We ran PBEsol+D3 on H12CuSnN2O6 (P-1, #2) (-1.5% isotropic strain within the (100) plane) (remark: doubtful) and found that its electron effective mass is 3.22 m0. When Sc2InGaO6 (R3, #146) (-1.5% uniaxial strain parallel to [1-100]) is calculated with PBEsol, the electron effective mass is 0.43 m0. We ran PBE on HfSi2O6 (C2) (on the lattice of TiSi2O6) and found that its electron effective mass is 0.53 m0. When SI (Aea2, #41) is calculated with LDA (remark: doubtful: it relaxed to a cell whose proportions differ from the given one's by over 8%), the electron effective mass is 0.63 m0. We ran r2SCAN on nitratine (NaNO3) (R-3c, #167) (+1% strain along [11-20], no Poisson relaxation) and found that its electron effective mass is 2.50 m0. When GeSi2N4 (Pm) (-0.8% biaxial strain in the (001) plane) is calculated with GFN1-xTB (tight binding), the electron effective mass is 0.91 m0. When TiSiO4 (F-43m, #216) is calculated with WC, the electron effective mass is 3.61 m0. When TaSbO5 (Cmcm) is calculated with mBJ, the electron effective mass is 0.44 m0. When Pb3SrNb2O9 (P-3m1, #164) is calculated with r2SCAN+rVV10, the electron effective mass is 0.51 m0. When MoSeTe (P63mc) is calculated with LDA, the electron effective mass is 0.48 m0. We ran PBEsol+U on Ba3Ti2SnO9 (Cmmm, #65) (at p = 5 GPa) (remark: doubtful) and found that its electron effective mass is 1.37 m0. We ran rev-vdW-DF2 on WMo3S3Te5 (Pm) (-1.6% biaxial strain in the (001) plane) (remark: doubtful) and found that its electron effective mass is 0.55 m0. We ran PBE+D3(BJ) on ScSb3SeTe5 (Cm) (remark: doubtful) and found that its electron effective mass is 0.32 m0. When H2Cd2SiO5 (Imm2, #44) (using the H2Zn2SiO5 cell parameters) is calculated with r2SCAN, the electron effective mass is 0.41 m0. We ran PBE on SnGe2S3 (Cm) and found that its electron effective mass is 0.56 m0. When a sheet of Bi2S3 is calculated with r2SCAN, the electron effective mass is 0.27 m0. When BaAl2HfO6 (P4/mmm) is calculated with LAK, the electron effective mass is 0.60 m0. We ran LDA on zinc-blende AlP (-0.8% isotropic strain within the (001) plane) and found that its electron effective mass is 0.33 m0. When Ca2ScSbO6 (I4/m, #87) is calculated with WC, the electron effective mass is 0.61 m0. When Zn5S4Se (I-4m2, #119) is calculated with LDA, the electron effective mass is 0.14 m0. When InGa5P3As3 (P3m1, #156) (at p = 1.5 GPa) is calculated with WC, the electron effective mass is 0.04 m0. We ran LAK on GeSc2Te4 (I-4m2) and found that its electron effective mass is 0.43 m0. We ran PBEsol on Zr3Si3N8 (P-6, #174) and found that its electron effective mass is 0.46 m0. We ran r2SCAN on HgZn2S3 (P3m1, #156) (-0.5% isotropic strain within the (0001) plane) and found that its electron effective mass is 0.15 m0.